BaPbTi2O6 (No. 225) by GW (G0W0@PBE) → computed lowest direct bandgap 3.257 eV
SnCdSe2, 2D slab, uniaxial Δa/a_0 = +1.5%, with a the shortest lattice vector by DFT-PBEsol → harmonic mean of the directional hole effective masses 0.675 m_0, energy relative to the unstrained structure 0.835 meV atom⁻¹, σ_2D (uniaxial, tensile positive) 0.376 N/m
4H diamond (C) (No. 194) by DFT (LDA) → average high-frequency dielectric constant 5.773, direction-averaged n(0) 2.403, birefringence n_∥ − n_⊥ relative to the optic axis 0.044 [measured: C (diamond, Fd-3m): electronic permittivity = 5.7, refractive index = 2.417 (visible light); C (graphite, P63/mmc): size of the birefringence = 0.5 (single crystal)]
NbC (P-6m2) by DFT-PBEsol → electronic DOS in a window of about ±0.2 eV centered on the Fermi energy 0.801 states/eV per atom, mean Fermi velocity ⟨v_F⟩ 3.740 10⁵ m/s
HfZrPdAl (No. 216) by DFT-PBE → heat of formation -0.19 eV per atom
TaMoC2 (C2/m) by DFT (r2SCAN) → density 11.52 g/cc, mean NN distance 2.147 angstrom, a-axis length 10.41 angstrom, b 3.118 angstrom, length of lattice vector c 8.831 angstrom, β (conventional cell) 114.7 °
MgHf2O5 (No. 63), in the MgTi2O5 lattice by DFT-PBE (remark: doubtful) → harmonic mean of the directional hole effective masses 1.348 m_0
Fe3Co4 (R-3m), +2.4% uniaxial strain along [11-20] by DFT (LDA) → mean atomic volume 9.7 Å3/atom
ordered AlSe0.5S0.5 (No. 160) by SevenNet-l3i5+D3(BJ) (machine-learned potential) → heat of formation -0.78 eV per atom
Fe3Co2Mn (No. 123) by DFT-PBE → electronic DOS in a window of about ±0.2 eV centered on the Fermi energy 0.891 states/eV per atom, spin polarization near the Fermi level 3.69 %, max. atomic spin moment m_s 2.756 μB
MgZnAl4O8 (No. 216) by SevenNet-0+D3(BJ) (machine-learned potential) → heat of formation -2.91 eV per atom
Cu2SbBi (No. 187) by PET-OMat-S (machine-learned potential) → heat of formation 0.08 eV per atom